First-principles data

r2SCAN predicts that MgAg6In (space group P4/mmm, tetragonal) has a small-sphere absorption in water over the 400–700 nm range of 22 μm²/μm³ and a small-sphere absorption in water over the 700–1350 nm range of 1.2 μm²/μm³. r2SCAN gives RuRhPd2 (space group R3m, rhombohedral) a small-sphere absorption in water over the 400–700 nm range of 8.3 μm²/μm³ and a small-sphere absorption in water over the 700–1350 nm range of 2.3 μm²/μm³. r2SCAN predicts that InGa4Al (space group C2/m) has a small-sphere absorption in water over the 400–700 nm range of 7.4 μm²/μm³ and a small-sphere absorption in water over the 700–1350 nm range of 2.4 μm²/μm³. r2SCAN gives LaNiRhSbP (space group P4/nmm, tetragonal) a small-sphere absorption in water over the 400–700 nm range of 15 μm²/μm³ and a small-sphere absorption in water over the 700–1350 nm range of 5.9 μm²/μm³. r2SCAN predicts that YPtSi (space group I4_1md, tetragonal) has a small-sphere absorption in water over the 400–700 nm range of 28 μm²/μm³ and a small-sphere absorption in water over the 700–1350 nm range of 7.4 μm²/μm³. r2SCAN gives LuRhIn (space group Pnma, orthorhombic) a small-sphere absorption in water over the 400–700 nm range of 14 μm²/μm³ and a small-sphere absorption in water over the 700–1350 nm range of 5.4 μm²/μm³. r2SCAN predicts that La4RuSn2 (space group C2/m) has a small-sphere absorption in water over the 400–700 nm range of 14 μm²/μm³ and a small-sphere absorption in water over the 700–1350 nm range of 4.9 μm²/μm³. r2SCAN gives Zr4RhGa (space group I422, tetragonal) a small-sphere absorption in water over the 400–700 nm range of 15 μm²/μm³ and a small-sphere absorption in water over the 700–1350 nm range of 4.1 μm²/μm³. r2SCAN gives Ir2CoGa (space group P4/mmm, tetragonal) a small-sphere absorption in water over the 400–700 nm range of 11 μm²/μm³ and a small-sphere absorption in water over the 700–1350 nm range of 4.6 μm²/μm³. r2SCAN predicts that Mg2ZrRh (space group P4mm, tetragonal) has a small-sphere absorption in water over the 400–700 nm range of 14 μm²/μm³ and a small-sphere absorption in water over the 700–1350 nm range of 5.3 μm²/μm³. r2SCAN+rVV10 predicts that BaYTe2 (space group R-3m) has a small-sphere absorption in water over the 400–700 nm range of 5.5 μm²/μm³ and a small-sphere absorption in water over the 700–1350 nm range of 27 μm²/μm³. r2SCAN predicts that Zr2Cu5Al (space group Pbam) has a small-sphere absorption in water over the 400–700 nm range of 16 μm²/μm³ and a small-sphere absorption in water over the 700–1350 nm range of 5.1 μm²/μm³. r2SCAN predicts that Nb4MoMn (space group P4/mmm, tetragonal) has a small-sphere absorption in water over the 400–700 nm range of 9.7 μm²/μm³ and a small-sphere absorption in water over the 700–1350 nm range of 3.6 μm²/μm³. r2SCAN gives YPtSn (space group P-62m, hexagonal) a small-sphere absorption in water over the 400–700 nm range of 12 μm²/μm³ and a small-sphere absorption in water over the 700–1350 nm range of 3.2 μm²/μm³. r2SCAN gives CmPd3 (space group Pm-3m, cubic) a small-sphere absorption in water over the 400–700 nm range of 7.9 μm²/μm³ and a small-sphere absorption in water over the 700–1350 nm range of 7.4 μm²/μm³. r2SCAN predicts that YCoC (space group P4/mmm) has a small-sphere absorption in water over the 400–700 nm range of 18 μm²/μm³ and a small-sphere absorption in water over the 700–1350 nm range of 5.7 μm²/μm³. r2SCAN gives MgZrAs (space group P4/nmm, tetragonal) a small-sphere absorption in water over the 400–700 nm range of 12 μm²/μm³ and a small-sphere absorption in water over the 700–1350 nm range of 8.2 μm²/μm³. r2SCAN predicts that Sc2HfPt2 (space group P4/mbm) has a small-sphere absorption in water over the 400–700 nm range of 19 μm²/μm³ and a small-sphere absorption in water over the 700–1350 nm range of 4.3 μm²/μm³. r2SCAN predicts that SrCa2Mg2 (space group P4/mbm) has a small-sphere absorption in water over the 400–700 nm range of 46 μm²/μm³ and a small-sphere absorption in water over the 700–1350 nm range of 5.8 μm²/μm³. r2SCAN gives HfPd4Zn2Sn (space group P4/mmm, tetragonal) a small-sphere absorption in water over the 400–700 nm range of 17 μm²/μm³ and a small-sphere absorption in water over the 700–1350 nm range of 7.5 μm²/μm³. r2SCAN predicts that Sc2CuAl3 (space group R-3m) has a small-sphere absorption in water over the 400–700 nm range of 19 μm²/μm³ and a small-sphere absorption in water over the 700–1350 nm range of 6.1 μm²/μm³. r2SCAN predicts that Y6P5Br (space group C2/m, monoclinic) has a small-sphere absorption in water over the 400–700 nm range of 8.6 μm²/μm³ and a small-sphere absorption in water over the 700–1350 nm range of 18 μm²/μm³. r2SCAN predicts that Ta7B4C4 (space group Immm) has a small-sphere absorption in water over the 400–700 nm range of 11 μm²/μm³ and a small-sphere absorption in water over the 700–1350 nm range of 4.9 μm²/μm³. r2SCAN gives Y3Mg3N (space group Fd-3m, cubic) a small-sphere absorption in water over the 400–700 nm range of 24 μm²/μm³ and a small-sphere absorption in water over the 700–1350 nm range of 5.4 μm²/μm³. r2SCAN gives Zr6RuIr5 (space group P2/m, monoclinic) a small-sphere absorption in water over the 400–700 nm range of 14 μm²/μm³ and a small-sphere absorption in water over the 700–1350 nm range of 4.6 μm²/μm³. r2SCAN gives SrCa2Cu2Ge2 (space group R-3m, rhombohedral) a small-sphere absorption in water over the 400–700 nm range of 13 μm²/μm³ and a small-sphere absorption in water over the 700–1350 nm range of 3.6 μm²/μm³. r2SCAN predicts that Ba2Ga3Al4Si (space group P-4m2, tetragonal) has a small-sphere absorption in water over the 400–700 nm range of 11 μm²/μm³ and a small-sphere absorption in water over the 700–1350 nm range of 4.8 μm²/μm³. r2SCAN+rVV10 predicts that Sr2Sn3Bi3 (space group P-62m) has a small-sphere absorption in water over the 400–700 nm range of 8.2 μm²/μm³ and a small-sphere absorption in water over the 700–1350 nm range of 3.0 μm²/μm³. r2SCAN predicts that Sc4RhPdGa2 (space group R-3m) has a small-sphere absorption in water over the 400–700 nm range of 17 μm²/μm³ and a small-sphere absorption in water over the 700–1350 nm range of 11 μm²/μm³. r2SCAN gives Sc4AsS4 (space group I4/m) a small-sphere absorption in water over the 400–700 nm range of 13 μm²/μm³ and a small-sphere absorption in water over the 700–1350 nm range of 9.1 μm²/μm³. r2SCAN+rVV10 predicts that Sr6As3O2 (space group I4/mmm, tetragonal) has a small-sphere absorption in water over the 400–700 nm range of 2.7 μm²/μm³ and a small-sphere absorption in water over the 700–1350 nm range of 8.3 μm²/μm³. r2SCAN gives Pt6ZnGa8 (space group R-3, rhombohedral) a small-sphere absorption in water over the 400–700 nm range of 15 μm²/μm³ and a small-sphere absorption in water over the 700–1350 nm range of 8.2 μm²/μm³.